Simulation summary

r²SCAN predicts that a (100)-oriented orthorhombic Sr₃HgSnS₄F₄ surface [C222₁] has an ionization energy of 6.25 eV. r²SCAN+rVV10 gives the (10-1) surface of Sb3Te2S2 [C2/m] an ionization energy of 4.54 eV. r²SCAN+rVV10 gives the (201) surface plane of monoclinic lead tin oxide (PbSn₃O₈) [P2/m] an ionization energy of 7.54 eV. r²SCAN predicts that the (001) surface plane of monoclinic vanadium sulfide (V₅S₆) [C2/m] has an ionization energy of 5.10 eV. r²SCAN gives a (001)-oriented monoclinic Si₁₇O₆N₁₄ surface [P2₁] an ionization energy of 5.55 eV. r²SCAN+rVV10 gives a (010)-oriented orthorhombic TaMo₂Te₅I surface [Pmmn] an ionization energy of 4.75 eV. r²SCAN+rVV10 predicts that the (100) surface plane of tetragonal titanium tin oxide (TiSn₆O₈) [I4̄] has an ionization energy of 5.52 eV. r²SCAN gives the (100) surface plane of cubic silver tin phosphide (Ag₃Sn₅P₆) [I4̄3m] an ionization energy of 4.48 eV. r²SCAN+rVV10 gives the (101̄0) surface plane of hexagonal promethium cadmium fluoride (PmCd₂F₇) [P6₃/mmc] (remark: 4f levels left out) an ionization energy of 8.37 eV. r²SCAN+rVV10 predicts that the (103) surface of Sr4AcAsSe4 [P21/m] has an ionization energy of 3.51 eV. r²SCAN predicts that a (111)-oriented triclinic Nd₆Mg₃O₂N₂Se₆F₂ surface [P1̄] (remark: 4f levels left out) has an ionization energy of 5.06 eV. r²SCAN+U+rVV10 gives the (110) surface plane of orthorhombic titanyl nitrate (TiO(NO₃)₂) [Cmc2₁] an ionization energy of 8.34 eV. r²SCAN gives the (001) surface of Zr2GeO6 [C2/c] an ionization energy of 7.76 eV. r²SCAN gives a (001)-oriented monoclinic MgSc₈(SH)₆Se₂S₈ surface [C2] an ionization energy of 6.53 eV. r²SCAN+rVV10 gives the (101) surface plane of orthorhombic potassium arsenide (KAs) [P2₁2₁2₁] an ionization energy of 2.16 eV. r²SCAN+rVV10 predicts that the (102) surface plane of tetragonal magnesium beryllium selenide (MgBeSe₂) [I4̄2d] has an ionization energy of 6.33 eV. r²SCAN+rVV10 gives the (100) surface plane of cubic Ge(SO₃)(SeO₃) [P2₁3] an ionization energy of 7.79 eV. r²SCAN+rVV10 gives the (100) surface of ZnAl2Te4 [Pnma] an ionization energy of 5.53 eV. r²SCAN predicts that the (101̄1) surface plane of trigonal thorium titanate (ThTi₂O₆) [P3̄1m] has an ionization energy of 7.11 eV. r²SCAN predicts that the (0001) surface of InNb3O6 [P-62m] has an ionization energy of 5.16 eV. r²SCAN gives the (010) surface of Cu2CdSiS4 [Pc] an ionization energy of 5.07 eV. r²SCAN gives a (100)-oriented orthorhombic RbNbB₂O₆ surface [Pna2₁] an ionization energy of 6.42 eV. r²SCAN+D4 gives a (0001)-oriented trigonal CdP₂O₆N₂H₆ surface [P3̄] an ionization energy of 7.40 eV. r²SCAN predicts that a (101)-oriented orthorhombic Sc₂GeO₅ surface [Pnma] has an ionization energy of 6.73 eV. r²SCAN predicts that the (100) surface plane of orthorhombic calcium hafnium oxide (Ca₃Hf₂O₇) [Cmc2₁] has an ionization energy of 4.88 eV. r²SCAN predicts that a (100)-oriented monoclinic Zr₃TeO₈ surface [P2₁/c] has an ionization energy of 6.23 eV. r²SCAN gives the (0001) surface of Tl2WO4 [P-3m1] an ionization energy of 5.78 eV. r²SCAN predicts that the (100) surface plane of tetragonal yttrium tantalate (YTaO₄) [I4₁/amd] has an ionization energy of 7.50 eV. r²SCAN gives the (101̄) surface plane of monoclinic magnesium aluminum fluoride (MgAlF₅) [C2/c] an ionization energy of 9.08 eV. r²SCAN+rVV10 predicts that a (110)-oriented cubic AcSCl surface [F4̄3m] has an ionization energy of 5.33 eV. r²SCAN gives a (0001)-oriented rhombohedral RbAc₆P₅Te₂ surface [R3̄m] an ionization energy of 1.90 eV. r²SCAN predicts that a (151)-oriented monoclinic Na₃Sr₂Ca₂In₃O₁₀ surface [C2/m] has an ionization energy of 4.58 eV.